| compound | space group | method | remark | mixing energy relative to LaPd4Hg and LaRh4Hg in the F-43m structure [meV per atom] |
|---|---|---|---|---|
| rhombohedral LaPdRh3Hg | R3m, #160 | PBEsol+SOC | doubtful: it includes the strain energy of another functional's geometry | 26.74 |